- monoclinic KLiTaNbO6 in C2, #5: MACE-MPA-0 (machine-learned potential) (remark: without LO-TO splitting) highest optical phonon frequency at Γ 748 cm⁻¹
- Ti4AlN3 in P63/mmc: GFN1-xTB (tight binding) (remark: without LO-TO splitting) highest optical phonon frequency at Γ 479 cm⁻¹ [measured: highest zone-centre phonon 596 cm⁻¹ (highest Raman-active mode, E1g, Raman spectroscopy)]
- trigonal ordered Ga0.75Al0.25As in P3m1, #156: PBEsol (remark: without LO-TO splitting) highest optical phonon frequency at Γ 364 cm⁻¹
- trigonal PtZnGa2 in P-3m1, #164: PBE (remark: without LO-TO splitting) highest optical phonon frequency at Γ 229 cm⁻¹
- rhombohedral ordered Ga0.5Al1.5O3 in R3, #146, +0.75% isotropic strain within the (0001) plane: LDA (remark: without LO-TO splitting) highest optical phonon frequency at Γ 725 cm⁻¹
- trigonal TaSi7C8 in P3m1, #156: PET-OMat-S (machine-learned potential) (remark: without LO-TO splitting) highest optical phonon frequency at Γ 885 cm⁻¹
- cubic Ta3Mg in Pm-3n, #223: r2SCAN (remark: without LO-TO splitting) highest optical phonon frequency at Γ 322 cm⁻¹
- ordered AlSe0.5S0.5, sheet: PBE (remark: without LO-TO splitting) highest optical phonon frequency at Γ 465 cm⁻¹
- GaAlN2 in R3m, +1% biaxial strain in the (0001) plane: LDA (remark: without LO-TO splitting) highest optical phonon frequency at Γ 716 cm⁻¹
- rhombohedral Ta2NbN3 in R32, #155: LDA (remark: doubtful: differences from other cells or methods may come from unequal k-meshes, smearings or other settings; without LO-TO splitting) highest optical phonon frequency at Γ 593 cm⁻¹
- Ba2SnZrO6 in P4/mmm: PBEsol (remark: without LO-TO splitting) highest optical phonon frequency at Γ 705 cm⁻¹
- rhombohedral Hf2Zr2SnS10 in R-3m, #166: MACE-MPA-0 (machine-learned potential) (remark: without LO-TO splitting) highest optical phonon frequency at Γ 305 cm⁻¹